Calculated properties

[RPBE] regular Si-N bond near the interface of nitrided SiO2 on the Si(001) surface, 1.5 Å into the amorphous SiO2 from interface 1, total charge 0, reaction: Si-N + NH3 → Si-NH2 + H-N (remark: one path at one site in one model; the bonds that change differ from those named; not checked against measurements): energy of the initial state relative to the neutral site alone and NH3 in the gas = 2.24 eV, energy of the transition state relative to the neutral site alone and NH3 in the gas = 2.99 eV, energy of the final state relative to the neutral site alone and NH3 in the gas = 2.69 eV
[r2SCAN+rVV10] regular Si-O bond in the near-interface region of SiO2 on the polar surfaces of GaN, 1.3 Å into the amorphous SiO2 from interface 1, the Ga face, (0001), of GaN against SiO2, total charge 0, reaction: Si-O + NH3 → Si-NH2 + H-O (remark: one path at one site in one model; not checked against measurements): energy of the initial state relative to the neutral site alone and NH3 in the gas = -1.84 eV, energy of the transition state relative to the neutral site alone and NH3 in the gas = 1.52 eV, energy of the final state relative to the neutral site alone and NH3 in the gas = -1.47 eV